Computed values

| crystal | space group | case | functional | result |
|---|---|---|---|---|
| ordered Zr0.5Ti0.5Cu | Cm | - | PBEsol | a-axis length 6.194 Å; lattice parameter b 8.184 Å; c lattice constant 4.958 Å; β (conventional cell) 99.58 deg |
| CaZn2Sb2 | P-3m1 | sulfur-on-antimony substitution (S_{Sb}), 1 out of 12 | PBEsol | a-axis length 4.439 Å; c lattice constant 7.168 Å; average nearest-neighbor distance at the 4-coordinate dopant site 2.599 Å; change in average atomic volume -1.454 % |
| BiSbTe3 | - | selenium-on-tellurium substitution (Se_{Te}) (next to 2 Bi and 1 Sb) in a sheet, 1 out of 12 | PBEsol | a-axis length 4.270 Å; lattice parameter b 7.400 Å; distance between the outermost atomic planes 7.482 Å; average nearest-neighbor distance at the 3-coordinate dopant site 2.840 Å; change in the in-plane area per atom -0.881 % |
| yttrium niobate | P2/c | - | PBE | a-axis length 5.135 Å; lattice parameter b 5.489 Å; c lattice constant 5.342 Å |